r2SCAN gives the Zr_Ti defect (7-fold site) in Ti5Te4 [I4/m] (1 in 15) a ΔE_sub of -0.19 eV.
HSE06 gives the Sc_Zr defect (4-fold site) in Zr5Ni4Al [P4/m] (1 in 15) a DOS near E_F (about ±0.4 eV) of 0.483 states/eV per atom.
r2SCAN+SOC predicts that In2Ga13Al9N15P9 [P31m] (close pair) has a DOS near E_F (about ±0.4 eV) of 0.067 states/eV per atom.
PBEsol predicts that the Fe_Co defect (3-fold site) in Rb5Co2O4 [P-1] (1 in 8) has a ΔE_sub of -0.28 eV.